Calculated properties

RbYO2 (space group R-3m), Y on Rb's site, in the growth that favours it most by r2SCAN with HSE06 band edges (remark: further charges may be stable) → defect formation energy at mid-gap 0.75 eV
Cs2Ni3S4 (space group P63/mmc), Cl on S's site, site 4e at 0 0 0.15, in the growth that favours it most by r2SCAN+rVV10 with HSE06 band edges (remark: further charges may be stable) → defect formation energy at mid-gap 1.98 eV
ScGa3N4 (space group Cm), interstitial N, in the growth that favours it most by r2SCAN with HSE06 band edges → defect formation energy at mid-gap 4.14 eV
V2O3(SeO3)2 (space group P21/c), S on the O site, at (0.06, 0.54, 0.84), Wyckoff 4e, for the growth condition that minimizes the defect's E_f by r2SCAN+rVV10 with HSE06 band edges (remark: further charges may be stable) → defect formation energy at mid-gap 3.22 eV
chalcopyrite ZnGeAs2 (space group I-42d), Ge vacancy, in the growth that favours it most by r2SCAN with HSE06 band edges → defect formation energy at mid-gap 1.71 eV
BaAg2SnSeS3 (space group P1), N on the Se site, growth conditions giving the lowest defect formation energy by r2SCAN+rVV10 with HSE06 band edges → defect formation energy at mid-gap 3.02 eV
Li2PtH6 (space group Fm-3m), Cd on the Li site, in equilibrium with the host's decomposition products by r2SCAN with HSE06 band edges → defect formation energy at mid-gap 0.40 eV
Cu2B2SeS3 (space group C2), Se monovacancy, growth conditions giving the lowest defect formation energy by r2SCAN with HSE06 band edges → defect formation energy at mid-gap 2.32 eV
CdZn3Se4 (space group P-43m), Zn-on-Cd antisite, growth conditions giving the lowest defect formation energy by r2SCAN with HSE06 band edges → defect formation energy at mid-gap -0.10 eV
zinc-blende InAs (space group F-43m), Pb on In's site, in the growth that favours it most by r2SCAN+rVV10 with HSE06 band edges → defect formation energy at mid-gap 0.31 eV
Ra2In2O5 (space group Ima2), O vacancy, site 8c at 0.01 0.75 0.25, in the growth that favours it most by r2SCAN with HSE06 band edges (remark: further charges may be stable) → defect formation energy at mid-gap -0.99 eV
Ga3AlP4 (space group P-43m), P self-interstitial, growth conditions giving the lowest defect formation energy by r2SCAN with HSE06 band edges → defect formation energy at mid-gap 3.74 eV